Simulation summary

r²SCAN+rVV10 gives La$_3$PaS$_7$ (Cmcm, no. 63) a formation energy of -2.27 eV per atom.

r2SCAN meta-GGA gives PtSi$_2$Sr (Cmcm, no. 63) a plasma frequency of 4.80 eV, a rms Fermi velocity of 6.76 ×10⁵ m/s, a resistivity times mean free path of 15.2 ×10⁻¹⁶ Ω m², a lowest plasma frequency of 2.75 eV, a highest plasma frequency of 6.05 eV and a resistivity times mean free path along best axis of 9.39 ×10⁻¹⁶ Ω m².